r2SCAN molecular dynamics run on fluorinated m-HfO2(001) (7.6 bridging F nm⁻²), further modified with 0.9 nm⁻² of O each replaced by 2 F, recoil ejection of HfF4 from the surface, outward-normal kick to the whole HfF4 group incl. shared ligands, 3 Hf-O and 3 F-Hf bonds to the surface, Hf 1.70 Å below the highest atom, 1.06 nm² cell, 0 K, one trajectory, 12.74 eV recoil (remark: may be off, as the trajectory didn't conserve energy well) finished: m(HfF4) within the atomic spheres at t = 193.33 fs = 0.00 μ_B, m(HfF4) within the atomic spheres at t = 234.68 fs = 0.00 μ_B